[GGA-PBEsol] InAl₆P₇ in Cm, neutral vacancy on the Al sublattice (V_Al) (site 3 of 6), 42 atoms per supercell, pure elements as reference: defect formation enthalpy ΔH_f = 5.13 eV